Computed values

According to G0W0 from r2SCAN, with spin-orbit coupling where it matters, at 300 K, InSiTe3 [P-31m] (start: r²SCAN, carriers: electrons) has a density-of-states mass of the electrons by G0W0 of 0.95 mₑ.